{"compound": "CdTe", "system": "defect pair of a tellurium monovacancy and tellurium-site phosphorus, charge +1", "method": "r2SCAN", "remark": "such values missed their lab check, which had only other elements", "Cd 3d EB(defective) − EB(pristine) in the initial-state picture for an atom 2.0 Å from the defect centre [eV]": 0.28, "ΔEB(Cd 3d) relative to the perfect crystal (initial state, mean of 2 atoms 3.4 Å from the defect centre) [eV]": -0.04, "ΔEB(Te 3d) relative to the perfect crystal (initial state, mean of 2 atoms 4.0 Å from the defect centre) [eV]": 0.29, "ΔEB(Cd 3d) relative to the perfect crystal (initial state, mean of 2 atoms 4.2 Å from the defect centre) [eV]": 0.64, "Cd 3d EB(defective) − EB(pristine) in the initial-state picture for an atom 4.7 Å from the defect centre [eV]": -0.12, "Te 3d EB(defective) − EB(pristine) in the initial-state picture for an atom 5.2 Å from the defect centre [eV]": 0.12}